Computed values

* BP (F-43m) at 3.12% Si occupancy of the B site (1.3×10²¹ Si atoms per cm³), neutral dopants in a periodic supercell, undoped r2SCAN lattice parameters, without SOC: DFT-r2SCAN (remark: not checked against measurements) root-mean-square matrix element for electron scattering by dopants, multiplied by the cell volume, at wavevector transfer 0.69 Å⁻¹ and 0.04 eV from the band edge 8 eV Å³
* monoclinic HfO₂ (No. 14), hydrogen–tantalum defect pair (Hᵢ–Ta_Hf), spin magnetic moments of 0 and 1 μB in charge states 0 and -1, respectively: HISS (remark: such values missed their lab check) vertical transition energy for radiative electron capture, initial charge state 0 0.06 eV, vertical optical ionization energy, electron to the conduction band, initial charge state -1 2.01 eV
* HfSiO4 (I41/amd), La on Hf's site next to P on Si's site, charge -1, spin 1/2, about C1 symmetry: DFT-HSE06 (remark: this charge is never the stable one) N↑ − N↓ summed over all Hf atoms 0.04 electrons, N↑ − N↓ summed over all La atoms 0.00 electrons, N↑ − N↓ summed over all O atoms 0.47 electrons, N↑ − N↓ summed over all P atoms 0.49 electrons, N↑ − N↓ summed over all Si atoms 0.01 electrons
* Ga₂O₃ (amorphous), O atom (bonded to 3 Ga; 2.29 Å from the defect) at interstitial H (charge -1; as H on metal; nearest metals Ga at 1.6 Å, Ga at 2.8 Å, Ga at 2.9 Å, Ga at 3.0 Å and Ga at 3.2 Å): DFT-r2SCAN (remark: not checked against measurements; a learned potential made the glass; usually not the lowest form at this charge; without the cell's charged background, about 0.2 eV higher per unit of positive charge; with the core hole its sign may differ) initial-state chemical shift of the O 1s binding energy from its mean in the defect-free film -0.37 eV, initial-state O 1s core-level binding energy shift relative to the same atom in the defect-free structure -0.37 eV
* gaseous GeH2(py), name: dihydrido(pyridine)germanium: binary-encounter-Bethe (BEB) theory on G0W0 levels//ωB97X-D3(BJ) (remark: this method missed its lab check) maximum total electron ionization cross section σ_max 18.3 Å²
* reaction AlH3(N(CH3)3)* → AlH2(N(CH3)3)* + H* on Al-terminated RuAl(100) precovered with 13.0 F per nm², in-plane cell area 1.07 nm²: harmonic transition-state theory on rev-vdW-DF2 (remark: this method missed its lab check on clean surfaces' barriers; the surface itself rearranges; the layer rearranges into a higher form than its reference, and a lower one may exist; no saddle, as the path falls straight to the products; may be too fast, as any rise to the separated fragments isn't counted) log10 of the reactive sticking probability at 300 °C, assuming no blocking by the layer 0.0
* low-density non-crystalline InGaZnO₄ (mass density 5.53 g/cm³), Ga atom (bonded to 4 O; 3.93 Å from the defect) at an O vacancy with one H 2.7 Å away (charge -1; as H on metal; the missing O was bonded to 2 In and 1 Zn; the metals nearest to the vacant site are Zn at 1.7 Å, In at 1.7 Å, In at 2.3 Å, Zn at 3.2 Å and In at 3.3 Å): DFT-r2SCAN (remark: such values missed their lab check; a learned potential made the glass; metals trap two of the electrons, and in HSE06 such forms are almost never as stable as charge +1) C_Q (e²qQ/h) of ⁷¹Ga 15.2 MHz, η (EFG) 0.86
* amorphous SiO2 with 4.1 OH per nm², band of the O-H stretch of OH bonded to Si (one mode per cell) at the reacting site before the step (O)2Hf(NEtMe)2* + H2O → (O)2Hf(NEtMe)(OH)* + HNEtMe (earlier: Hf(NEtMe)4 binds at O-H and loses NEtMe as HNEtMe, then the grafted group loses NEtMe as HNEtMe to another O-H), 1.5 nm² cell: DFT-PBEsol (remark: such values missed their lab check in r2SCAN+rVV10; one small patch, and a learned potential made the glass) ν̃_harm 3729 1/cm
* Ge-I, fluorine–boron defect pair (Fᵢ–B_Ge), at the measured lattice, charge 0, Cs symmetry, local vibrational mode: the 3rd highest of 4: DFT-r2SCAN proportion of the vibrational mode's kinetic energy localised on the boron of the defect 0.93, kinetic energy fraction of the mode localized on a Ge neighbor at 2.14 Å from the defect B 0.04, displacement angle θ relative to ⟨100⟩ (defect B) 27 °
* ZrO₂ (monoclinic, P21/c) with anion-site fractions of 3.12% N and 3.12% H, unstrained Zr₃₂O₆₀N₂H₂ supercell: HSE06 on r2SCAN+rVV10 geometries (remark: not checked against measurements) calculated energy gap (counting any defect levels) 4.75 eV
* amorphous Ga-Zn oxide (Ga:Zn = 1:1), O atom (neighbours Ga at 1.77 Å (which has 4 O), Zn at 1.93 Å (4 O), Zn at 2.06 Å (4 O)), defect-free, quenched sample 2, 1 eV broadening, energy scale calibrated to ZnO's measured peak: r2SCAN with a full core hole (remark: not checked against measurements; a learned potential made the glass) O K-edge σ_abs at peak 1 of 5 0.80 Mb, maximum cross-section σ_max of O K-edge absorption peak 2 of 5 0.85 Mb, oxygen K-edge X-ray absorption cross section at peak 3 of 5 0.82 Mb, photoabsorption cross-section σ at O K-edge peak 4 of 5 0.87 Mb, photoabsorption cross-section σ at O K-edge peak 5 of 5 0.48 Mb
* hydroxylated hexagonal La2O3(0001), with 10.0 OH per nm², surface O atom (bonded to H and 2 La, and to Hf of the adsorbate; level with the adsorbate-free surface's top heavy atom) beside the adsorbed product of the step O-Hf(NMe2)3* + H2O → O-Hf(NMe2)2(OH)* + HNMe2 (earlier: Hf(NMe2)4 binds at O-H and loses NMe2 as HNMe2), coverage 0.83 per nm²: r2SCAN ΔSCF on r2SCAN+rVV10 geometries (remark: its lab check passed, but had no case like this; one of several forms of this termination; the surface is metastable, as it has a lower form; the product may have lower forms; a little less sure, as it converged slowly) binding energy E_b of the oxygen 1s level with respect to the vacuum level of the surface without adsorbates (calibrated to one measured line) 534.82 eV